Y-Mn-Ga compound Y2MnGa3 (P6_3/mmc), (10-10) facet, 9.5 Å thin film | HSEsol | calculated band gap: 0.00 eV
Ca-Mg-In compound Ca3MgIn4 (P4/mmm), (1 1 0) facet, 10.5 Å thin film | HSE06 | calculated band gap: 0.00 eV
lithium lanthanum arsenide Li3LaAs2, (10-10) film, roughly 11 angstroms thick | MS-PBEl | calculated band gap: 0.46 eV
Ta-V-Ru compound TaV2Ru (F-43m), (1 1 0) facet, 4.3 Å thin film | HSE06 | calculated band gap: 0.00 eV
SrMg2Sb2O8 (P-3) | HSE06 | calculated band gap: 4.18 eV
InSb2Se(1 0 0) (P-1), 8.0 Å thin film | BLYP | calculated band gap: 0.49 eV
strontium palladium silver silicide SrPdAgSi2 (I-4m2) | HSE06 | calculated band gap: 0.00 eV
Nb3Cr (Fm-3m) | HISS | calculated band gap: 0.00 eV